DFT results

ordered Ta0.5Nb0.5Cl4 (No. 5) by PBE+D3(BJ) => mean nearest-neighbour (NN) distance of niobium for a coordination number of 6 2.427 Å, mean nearest-neighbour (NN) distance of tantalum for a coordination number of 6 2.414 Å
Ta3Nb3AsP5 (No. 8) by PBEsol => mean nearest-neighbour (NN) distance of niobium for a coordination number of 6 2.536 Å
YScNb2O8 (P2) by PBEsol => mean nearest-neighbour (NN) distance of niobium for a coordination number of 6 2.014 Å
NbMoO4 (P21/c) by PBE => mean nearest-neighbour (NN) distance of niobium for a coordination number of 6 2.051 Å
Hf2Ta2NbCN4 (No. 8) by PBEsol => mean nearest-neighbour (NN) distance of niobium for a coordination number of 6 2.256 Å, mean nearest-neighbour (NN) distance of tantalum for a coordination number of 6 2.207 Å
TiNbC2 (No. 10) by r2SCAN => mean nearest-neighbour (NN) distance of niobium for a coordination number of 6 2.218 Å
Sc2TaNbO8 (No. 3) by PBEsol => mean nearest-neighbour (NN) distance of niobium for a coordination number of 6 2.003 Å, mean nearest-neighbour (NN) distance of tantalum for a coordination number of 6 2.002 Å
TiNb2TaO8 (No. 6) by r2SCAN => mean nearest-neighbour (NN) distance of niobium for a coordination number of 6 2.068 Å